Simulation summary

YSc₂In₂N₅ [Cm, No. 8], under biaxial strain of -2% in the (001) plane | GGA-PBE | lattice constant a 10.72 Å | lattice constant b 3.246 Å | lattice constant c 8.105 Å | density 6.359 g/cm³ | mean distance to the nearest neighbour 2.269 Å | shortest distance from N to its first shell of neighbours 2.234 Å
GeS, 2D form, in-plane ε_xx = ε_yy = +1.5% | GGA-PBE (remark: doubtful: it relaxed to a cell whose proportions differ from the given one's by over 8%) | lowest optical phonon at the zone centre (negative if imaginary) 89.47 cm⁻¹